Relaxed structures from a DFT study of interstitial Li at the 30° Shockley partial in Si (Fd-3m)

They can include metastable forms and reference structures, such as a clean host or a free molecule. Learned potentials proposed many of the starting structures, and made any amorphous part.

The defect in the dipole's cell (LiSi576, charge +1), relaxed in r2SCAN:
577
Lattice="20.5541 -18.8822 0.9265 19.5229 18.8822 -0.7957 0 0 15.3992" pbc="T T T"
Si 11.992 9.029 -0.316
Si 27.568 9.826 -0.263
Si 25.382 6.671 -0.174
Si 25.364 9.02 -0.182
Si 14.233 9.805 -0.2
Si 14.259 12.173 -0.179
Si 16.551 3.532 -0.083
Si 23.225 3.53 -0.07
Si 16.5 5.888 -0.149
Si 23.173 5.883 -0.123
Si 18.726 6.666 -0.12
Si 18.71 9.022 -0.135
Si 20.933 9.804 -0.131
Si 20.944 12.161 -0.102
Si 16.5 12.945 -0.113
Si 23.163 12.948 -0.129
Si 23.198 15.304 -0.063
Si 21.018 2.74 -0.045
Si 16.572 15.306 -0.035
Si 18.813 16.107 -0.013
Si 12.38 -0.41 0.142
Si 18.913 -0.397 0.084
Si 14.552 0.39 0.069
Si 21.117 0.387 0.063
Si 12.423 -2.777 0.267
Si 25.754 -2.745 0.254
Si 28.082 -6.662 0.405
Si 10.29 -6.034 0.437
Si 10.286 -3.726 0.438
Si 30.294 -3.456 0.443
Si 30.32 -5.846 0.506
Si 8.05 -6.725 0.557
Si 5.881 -2.772 0.673
Si 32.557 -2.724 0.841
Si 5.954 -0.391 0.85
Si 3.79 0.411 0.942
Li 34.945 -1.566 1.04
Si 39.557 -0.409 1.066
Si 37.364 0.394 1.115
Si 4.066 2.766 1.164
Si 6.335 3.531 1.245
Si 32.74 -0.337 1.261
Si 6.377 5.896 1.32
Si 33.113 3.614 1.433
Si 33.133 5.953 1.479
Si 8.627 6.648 1.52
Si 28.699 6.72 1.61
Si 28.688 9.058 1.633
Si 10.876 9.838 1.582
Si 9.187 -0.623 1.718
Si 10.95 2.695 1.682
Si 30.9 2.894 1.653
Si 13.136 5.88 1.682
Si 26.504 5.898 1.739
Si 15.358 9.03 1.74
Si 13.174 3.517 1.764
Si 26.545 3.545 1.79
Si 19.843 5.88 1.813
Si 15.368 6.667 1.761
Si 22.06 6.663 1.803
Si 22.04 9.016 1.79
Si 17.591 9.807 1.786
Si 24.255 9.799 1.752
Si 24.257 12.148 1.778
Si 17.613 12.167 1.815
Si 19.842 12.95 1.832
Si 28.811 -0.379 1.944
Si 24.476 0.392 1.941
Si 17.679 2.744 1.865
Si 24.348 2.745 1.854
Si 19.897 3.526 1.87
Si 19.895 15.306 1.905
Si 22.119 16.107 1.886
Si 15.596 -0.399 2.043
Si 22.271 -0.4 1.979
Si 11.247 0.369 2.039
Si 17.801 0.392 2.006
Si 17.963 -16.115 2.096
Si 20.192 -15.32 2.078
Si 20.177 -3.535 2.114
Si 15.726 -2.753 2.13
Si 22.394 -2.753 2.12
Si 20.239 -12.962 2.151
Si 15.822 -12.155 2.204
Si 22.47 -12.178 2.168
Si 15.822 -9.806 2.23
Si 22.485 -9.819 2.198
Si 18.038 -9.024 2.193
Si 24.718 -9.04 2.245
Si 18.015 -6.672 2.181
Si 24.706 -6.678 2.224
Si 13.571 -5.904 2.244
Si 20.232 -5.889 2.171
Si 13.528 -3.551 2.194
Si 26.895 -3.527 2.221
Si 11.388 -9.063 2.349
Si 26.937 -5.89 2.303
Si 9.172 -2.883 2.329
Si 29.118 -2.702 2.309
Si 30.847 0.646 2.292
Si 29.199 -9.851 2.404
Si 11.376 -6.726 2.372
Si 31.447 -6.661 2.468
Si 6.945 -5.956 2.502
Si 6.963 -3.617 2.548
Si 33.7 -5.916 2.662
Si 7.258 0.367 2.699
Si 33.74 -3.551 2.757
Si 36.057 -2.824 2.887
Si 2.719 -0.406 2.86
Si 0.528 0.402 2.912
Si 36.299 -0.421 3.062
Si 34.111 0.381 3.124
Si 7.479 2.707 3.152
Si 34.199 2.766 3.304
Si 32.027 6.719 3.425
Si 9.749 3.434 3.538
Si 9.753 5.825 3.479
Si 29.786 6.033 3.547
Si 11.992 9.029 3.536
Si 29.786 3.725 3.55
Si 11.988 6.648 3.58
Si 27.582 9.811 3.586
Si 14.318 2.737 3.73
Si 27.65 2.772 3.717
Si 16.495 5.884 3.702
Si 23.183 5.882 3.725
Si 18.721 6.664 3.729
Si 25.393 6.675 3.673
Si 18.709 9.022 3.713
Si 25.369 9.024 3.666
Si 14.231 9.811 3.653
Si 20.933 9.805 3.718
Si 14.252 12.181 3.682
Si 20.95 12.162 3.746
Si 23.171 12.95 3.719
Si 27.688 0.404 3.847
Si 21.026 2.742 3.803
Si 16.543 3.526 3.769
Si 23.233 3.528 3.778
Si 16.501 12.934 3.75
Si 23.22 15.308 3.782
Si 18.81 16.107 3.849
Si 18.955 -0.395 3.921
Si 25.518 -0.399 3.916
Si 21.16 0.389 3.901
Si 16.584 15.287 3.88
Si 21.278 -16.113 3.997
Si 16.883 -15.313 4.044
Si 23.521 -15.32 4.022
Si 19.056 -2.749 4.029
Si 12.226 -0.428 4.048
Si 14.439 0.387 3.95
Si 16.917 -12.955 4.11
Si 23.576 -12.961 4.096
Si 19.137 -12.171 4.085
Si 19.145 -9.814 4.114
Si 21.369 -9.033 4.119
Si 21.348 -6.676 4.105
Si 16.903 -5.891 4.106
Si 23.574 -5.898 4.133
Si 16.848 -3.538 4.054
Si 23.522 -3.542 4.068
Si 12.416 -2.773 4.124
Si 25.741 -2.745 4.109
Si 25.819 -12.187 4.162
Si 12.509 -9.831 4.245
Si 25.842 -9.82 4.184
Si 14.714 -9.027 4.165
Si 14.693 -6.678 4.157
Si 28.083 -9.04 4.301
Si 28.089 -6.661 4.254
Si 10.246 -5.914 4.294
Si 10.226 -3.553 4.301
Si 30.339 -3.455 4.293
Si 8.047 -6.725 4.409
Si 30.328 -5.843 4.354
Si 5.922 -2.791 4.515
Si 6.134 -0.429 4.637
Si 32.621 -2.734 4.672
Si 3.926 0.393 4.745
Si 30.927 0.617 4.739
Si 32.979 -0.405 5.027
Si 39.499 -0.407 4.958
Si 37.309 0.405 5.041
Si 4.085 2.757 5.003
Si 6.348 3.521 5.078
Si 6.385 5.889 5.161
Si 33.132 3.612 5.254
Si 33.14 5.951 5.323
Si 30.93 2.872 5.379
Si 8.631 6.646 5.365
Si 10.874 9.841 5.432
Si 10.923 2.681 5.547
Si 13.127 5.869 5.536
Si 28.695 6.726 5.51
Si 28.688 9.062 5.507
Si 13.159 3.501 5.618
Si 26.539 3.549 5.642
Si 26.499 5.901 5.596
Si 15.361 6.66 5.611
Si 22.062 6.663 5.649
Si 15.356 9.023 5.588
Si 22.04 9.015 5.638
Si 17.592 9.797 5.638
Si 24.254 9.797 5.602
Si 24.253 12.145 5.632
Si 28.979 -0.359 5.699
Si 17.684 2.746 5.711
Si 24.342 2.746 5.713
Si 19.9 3.527 5.717
Si 19.846 5.881 5.66
Si 17.619 12.154 5.67
Si 19.847 12.948 5.68
Si 22.132 16.108 5.728
Si 15.632 -0.4 5.848
Si 17.827 0.393 5.826
Si 24.439 0.392 5.837
Si 19.908 15.305 5.754
Si 20.186 -15.316 5.936
Si 22.244 -0.402 5.858
Si 17.956 -16.107 5.956
Si 20.236 -12.958 6.004
Si 15.826 -12.153 6.049
Si 22.467 -12.172 6.021
Si 22.486 -9.813 6.048
Si 18.039 -9.024 6.044
Si 18.013 -6.671 6.034
Si 20.23 -5.89 6.024
Si 13.534 -3.555 6.042
Si 20.174 -3.536 5.967
Si 15.731 -2.753 5.971
Si 22.389 -2.754 5.974
Si 11.09 0.349 5.989
Si 15.823 -9.804 6.08
Si 24.72 -9.033 6.097
Si 24.713 -6.67 6.073
Si 13.576 -5.907 6.086
Si 26.947 -5.88 6.149
Si 26.914 -3.512 6.067
Si 29.15 -2.69 6.14
Si 11.388 -9.066 6.175
Si 11.38 -6.729 6.173
Si 29.2 -9.853 6.253
Si 31.443 -6.659 6.321
Si 9.146 -2.873 6.307
Si 6.938 -5.959 6.356
Si 6.946 -3.622 6.426
Si 33.689 -5.902 6.526
Si 33.729 -3.534 6.612
Si 35.989 -2.764 6.698
Si 2.782 -0.405 6.657
Si 0.59 0.401 6.723
Si 7.093 0.395 6.652
Si 36.149 -0.401 6.937
Si 9.143 -0.62 6.962
Si 33.944 0.424 7.04
Si 7.449 2.725 7.022
Si 34.158 2.786 7.166
Si 9.746 5.831 7.333
Si 32.029 6.717 7.271
Si 9.733 3.443 7.394
Si 29.847 3.55 7.384
Si 29.83 5.91 7.388
Si 11.984 6.649 7.431
Si 11.992 9.029 7.384
Si 27.567 9.827 7.437
Si 25.382 6.671 7.526
Si 25.364 9.02 7.517
Si 14.233 9.808 7.501
Si 14.26 12.175 7.523
Si 27.843 0.422 7.637
Si 14.331 2.737 7.576
Si 27.658 2.767 7.559
Si 16.55 3.532 7.617
Si 23.225 3.53 7.63
Si 16.5 5.889 7.552
Si 23.173 5.883 7.577
Si 18.727 6.664 7.58
Si 18.711 9.02 7.566
Si 20.933 9.804 7.569
Si 20.945 12.16 7.598
Si 16.502 12.948 7.589
Si 23.163 12.948 7.571
Si 23.201 15.304 7.638
Si 25.632 -0.396 7.734
Si 21.018 2.741 7.655
Si 16.567 15.306 7.667
Si 18.807 16.107 7.687
Si 21.292 -16.113 7.84
Si 12.38 -0.41 7.841
Si 18.913 -0.397 7.783
Si 14.552 0.39 7.769
Si 21.117 0.387 7.763
Si 16.86 -15.313 7.9
Si 23.532 -15.321 7.862
Si 23.582 -12.962 7.94
Si 19.132 -12.171 7.937
Si 16.84 -3.536 7.906
Si 23.53 -3.535 7.915
Si 19.048 -2.75 7.88
Si 16.909 -12.955 7.962
Si 25.825 -12.192 8.006
Si 19.145 -9.814 7.965
Si 25.844 -9.823 8.031
Si 14.707 -9.031 8.015
Si 21.37 -9.031 7.97
Si 14.682 -6.681 8.009
Si 21.354 -6.674 7.954
Si 16.893 -5.89 7.958
Si 23.58 -5.893 7.982
Si 12.423 -2.777 7.967
Si 25.756 -2.745 7.954
Si 12.494 -9.818 8.094
Si 28.083 -9.041 8.15
Si 28.086 -6.66 8.105
Si 10.29 -6.034 8.136
Si 10.285 -3.726 8.137
Si 30.326 -3.445 8.147
Si 30.321 -5.836 8.206
Si 8.05 -6.725 8.257
Si 5.883 -2.772 8.373
Si 32.595 -2.715 8.534
Si 5.955 -0.391 8.549
Si 3.791 0.412 8.64
Si 39.555 -0.408 8.766
Si 37.367 0.403 8.812
Si 4.067 2.766 8.863
Si 6.335 3.531 8.944
Si 32.814 -0.373 8.977
Si 6.377 5.896 9.02
Si 33.112 3.613 9.131
Si 33.133 5.951 9.178
Si 8.627 6.649 9.219
Si 28.699 6.72 9.31
Si 28.689 9.058 9.333
Si 10.875 9.84 9.28
Si 9.187 -0.624 9.418
Si 10.95 2.695 9.382
Si 30.905 2.879 9.353
Si 13.136 5.88 9.382
Si 26.505 5.898 9.439
Si 15.358 9.031 9.44
Si 13.174 3.517 9.463
Si 26.546 3.545 9.489
Si 19.844 5.88 9.514
Si 15.367 6.668 9.461
Si 22.06 6.663 9.503
Si 22.04 9.015 9.49
Si 17.591 9.805 9.486
Si 24.256 9.799 9.452
Si 24.257 12.148 9.478
Si 17.613 12.164 9.513
Si 19.841 12.951 9.531
Si 28.826 -0.376 9.645
Si 24.476 0.392 9.641
Si 17.679 2.744 9.565
Si 24.348 2.745 9.554
Si 19.897 3.525 9.57
Si 19.896 15.308 9.6
Si 22.12 16.107 9.585
Si 15.596 -0.399 9.743
Si 22.271 -0.4 9.678
Si 11.247 0.369 9.738
Si 17.801 0.392 9.705
Si 17.967 -16.11 9.793
Si 20.193 -15.315 9.777
Si 20.241 -12.958 9.85
Si 20.177 -3.535 9.814
Si 15.725 -2.753 9.829
Si 22.394 -2.752 9.819
Si 15.821 -12.153 9.902
Si 22.471 -12.176 9.867
Si 15.822 -9.804 9.929
Si 22.486 -9.817 9.897
Si 18.038 -9.024 9.892
Si 24.719 -9.039 9.945
Si 18.015 -6.671 9.88
Si 24.707 -6.677 9.923
Si 13.571 -5.905 9.943
Si 20.232 -5.889 9.87
Si 13.527 -3.552 9.893
Si 26.899 -3.526 9.92
Si 11.388 -9.064 10.048
Si 26.938 -5.889 10.002
Si 9.172 -2.883 10.03
Si 29.123 -2.702 10
Si 30.885 0.618 9.959
Si 29.2 -9.851 10.103
Si 11.376 -6.726 10.072
Si 31.449 -6.66 10.164
Si 6.945 -5.955 10.202
Si 6.964 -3.617 10.249
Si 33.698 -5.907 10.363
Si 33.744 -3.543 10.439
Si 7.258 0.367 10.398
Si 36.01 -2.773 10.516
Si 2.723 -0.406 10.559
Si 0.535 0.403 10.606
Si 36.284 -0.417 10.719
Si 34.124 0.392 10.819
Si 7.479 2.708 10.852
Si 34.199 2.771 11.005
Si 32.027 6.719 11.123
Si 9.749 3.434 11.238
Si 29.789 3.721 11.244
Si 9.753 5.826 11.178
Si 29.787 6.029 11.245
Si 11.992 9.031 11.234
Si 11.988 6.649 11.28
Si 27.583 9.812 11.286
Si 14.318 2.737 11.43
Si 27.651 2.771 11.415
Si 16.495 5.884 11.402
Si 23.183 5.882 11.425
Si 18.721 6.664 11.43
Si 25.393 6.675 11.372
Si 18.709 9.022 11.414
Si 25.37 9.024 11.366
Si 14.231 9.814 11.354
Si 20.933 9.806 11.418
Si 14.252 12.185 11.377
Si 20.95 12.163 11.444
Si 16.498 12.944 11.442
Si 23.171 12.95 11.418
Si 27.692 0.404 11.54
Si 21.026 2.742 11.503
Si 16.543 3.526 11.469
Si 23.234 3.528 11.477
Si 16.571 15.302 11.494
Si 23.219 15.308 11.482
Si 18.803 16.107 11.54
Si 18.955 -0.395 11.621
Si 25.521 -0.398 11.615
Si 21.159 0.389 11.601
Si 21.28 -16.112 11.694
Si 16.881 -15.305 11.738
Si 23.522 -15.319 11.721
Si 19.056 -2.749 11.728
Si 12.226 -0.428 11.748
Si 14.439 0.387 11.65
Si 16.918 -12.95 11.808
Si 23.577 -12.96 11.795
Si 19.138 -12.168 11.784
Si 19.145 -9.812 11.814
Si 21.369 -9.032 11.818
Si 21.349 -6.675 11.804
Si 16.903 -5.891 11.806
Si 23.575 -5.897 11.832
Si 16.848 -3.538 11.754
Si 23.522 -3.541 11.767
Si 12.417 -2.774 11.824
Si 25.741 -2.745 11.806
Si 25.819 -12.186 11.862
Si 12.509 -9.832 11.945
Si 25.843 -9.819 11.884
Si 14.714 -9.027 11.864
Si 14.693 -6.678 11.856
Si 28.084 -9.039 12
Si 28.09 -6.66 11.953
Si 10.246 -5.914 11.994
Si 30.329 -5.841 12.049
Si 10.227 -3.553 12.001
Si 30.34 -3.453 11.987
Si 8.048 -6.725 12.109
Si 5.921 -2.791 12.215
Si 6.134 -0.429 12.337
Si 32.624 -2.731 12.356
Si 3.927 0.394 12.445
Si 30.928 0.617 12.415
Si 32.979 -0.402 12.709
Si 39.508 -0.408 12.653
Si 37.326 0.42 12.671
Si 4.085 2.758 12.702
Si 6.348 3.522 12.778
Si 33.13 3.617 12.949
Si 6.386 5.89 12.861
Si 33.14 5.954 13.024
Si 30.93 2.868 13.073
Si 8.632 6.648 13.065
Si 10.876 9.843 13.131
Si 10.923 2.681 13.246
Si 13.127 5.87 13.235
Si 28.695 6.725 13.207
Si 28.688 9.061 13.206
Si 13.159 3.502 13.318
Si 26.539 3.549 13.339
Si 26.499 5.901 13.296
Si 15.361 6.66 13.311
Si 22.062 6.663 13.348
Si 15.357 9.023 13.286
Si 22.04 9.015 13.338
Si 17.591 9.802 13.336
Si 24.254 9.797 13.301
Si 24.253 12.145 13.331
Si 28.983 -0.355 13.393
Si 17.684 2.746 13.411
Si 24.343 2.746 13.412
Si 19.9 3.527 13.417
Si 19.846 5.881 13.36
Si 17.617 12.162 13.362
Si 19.846 12.949 13.378
Si 19.902 15.305 13.446
Si 22.128 16.108 13.426
Si 15.632 -0.4 13.548
Si 17.828 0.393 13.526
Si 24.44 0.392 13.535
Si 17.959 -16.097 13.648
Si 20.19 -15.312 13.633
Si 22.245 -0.402 13.557
Si 20.238 -12.955 13.702
Si 15.826 -12.152 13.748
Si 22.468 -12.171 13.72
Si 22.487 -9.812 13.748
Si 18.039 -9.024 13.744
Si 18.013 -6.671 13.734
Si 20.23 -5.89 13.723
Si 13.534 -3.555 13.742
Si 20.174 -3.536 13.667
Si 15.731 -2.753 13.671
Si 22.389 -2.754 13.673
Si 11.09 0.349 13.688
Si 15.823 -9.804 13.78
Si 24.721 -9.033 13.796
Si 24.712 -6.67 13.772
Si 13.577 -5.907 13.786
Si 26.947 -5.88 13.847
Si 26.91 -3.512 13.765
Si 29.145 -2.687 13.827
Si 11.388 -9.066 13.874
Si 11.38 -6.73 13.873
Si 29.202 -9.851 13.952
Si 31.445 -6.654 14.017
Si 9.145 -2.873 14.007
Si 6.938 -5.958 14.056
Si 6.946 -3.622 14.127
Si 33.693 -5.897 14.226
Si 33.729 -3.522 14.303
Si 36.02 -2.771 14.346
Si 2.782 -0.405 14.357
Si 0.59 0.403 14.421
Si 7.092 0.396 14.352
Si 36.181 -0.364 14.571
Si 9.143 -0.62 14.662
Si 33.931 0.437 14.717
Si 7.449 2.725 14.722
Si 34.159 2.797 14.864
Si 9.746 5.831 15.032
Si 32.029 6.719 14.971
Si 9.733 3.443 15.094
Si 29.845 3.55 15.076
Si 29.829 5.91 15.087
Si 11.984 6.649 15.13
Si 27.843 0.422 15.331
Si 14.331 2.737 15.276
Si 27.656 2.768 15.258
Si 25.631 -0.395 15.432
Si 21.292 -16.112 15.538
Si 16.865 -15.315 15.598
Si 23.533 -15.321 15.562
Si 23.582 -12.962 15.639
Si 19.133 -12.172 15.636
Si 16.84 -3.536 15.606
Si 23.529 -3.536 15.615
Si 19.048 -2.75 15.58
Si 16.91 -12.956 15.662
Si 25.825 -12.193 15.706
Si 19.145 -9.814 15.664
Si 25.844 -9.824 15.731
Si 14.708 -9.031 15.715
Si 21.37 -9.031 15.67
Si 14.683 -6.681 15.709
Si 21.353 -6.674 15.653
Si 16.893 -5.89 15.658
Si 23.58 -5.893 15.681
Si 12.494 -9.817 15.795
Si 28.083 -9.042 15.849
